PBEsol run on RuGe2, (111) film, about 14 Å thick, with Ir for the outermost Ge finished: density of states within about 0.2 eV of the Fermi level = 0.882 states/eV per atom
r²SCAN+D3(BJ) run on WSeTe in P63mc, hexagonal, Sb-on-Se substitution, 1 out of 8 finished: substitution energy = 2.11 eV
PBEsol run on wurtzite AlAs in P63mc, P substituting for As, 1 in 24 finished: substitution energy = -0.25 eV
HSE06 run on WMoTe4 in Cm, monoclinic, atomically thin sheet, 2-layer finished: computed smallest direct gap = 1.520 eV
PET-OMat-S+D3(BJ) (machine-learned potential) run on In2Ga6Te2SbSe5 in Cm, monoclinic, widely separated impurity pair finished: interaction energy of the pair (negative for attraction) = 0.561 eV
WC run on YCI, N-on-C substitution in a sheet, 25% N doping finished: density of states within about 0.4 eV of the Fermi level = 0.179 states/eV per atom
PBEsol run on rutile HfO2 in P42/mnm, (100) surface, 12.1 Å film finished: ionization energy = 7.76 eV
RPBE run on In2SeS, Sb-on-S substitution in a sheet, 25% Sb doping finished: net spin moment of the cell = 0.990 μB, largest spin moment on one atom = 0.153 μB
PBEsol run on Hg2STe in R3m, P substituting for S, 1 in 7 finished: substitution energy = 0.69 eV
r2SCAN run on K2ZnCdO3 in P21 (remark: doubtful: it includes the strain energy of another functional's geometry) finished: energy of mixing from K2Cd2O3 and K2Zn2O3 in the P21/c structure = -4.084 meV/atom
PBE run on CoAl, slab cut parallel to the (110) plane, roughly 10 Å in thickness, outermost Al sites occupied by Pt finished: mean distance to the nearest neighbour = 2.464 Å, height between the outermost atoms = 8.254 Å, distance from a replaced site to the nearest atom of the rest of the film = 2.469 Å
PBE run on CuPt-ordered InGaAs2 in R3m, rhombohedral, (11-20) surface plane, thickness t = 4.2 Å finished: surface energy = 0.37 J/m2